{"compound": "Ca3 Fe1 N3", "space_group": "P63/m, hexagonal", "system": "+0.5% (0001) biaxial strain", "method": "PBEsol", "lattice parameter a [angstrom]": 7.142, "cell parameter along the c axis [angstrom]": 4.920, "calculated density [g/cm³]": 3.333, "average nearest-neighbor distance ⟨d_NN⟩ [angstrom]": 2.049, "minimum distance from Ca to its nearest neighbors [angstrom]": 2.450, "d_max from Ca to its first coordination shell [angstrom]": 2.602}
{"compound": "La1 Lu1 O3", "space_group": "P-3m1, trigonal", "system": "pressure: 3 GPa", "method": "PBE", "lattice parameter a [angstrom]": 3.757, "cell parameter along the c axis [angstrom]": 11.67, "calculated density [g/cm³]": 8.426, "average nearest-neighbor distance ⟨d_NN⟩ [angstrom]": 2.309, "minimum distance from La to its nearest neighbors [angstrom]": 2.293, "d_max from La to its first coordination shell [angstrom]": 2.680}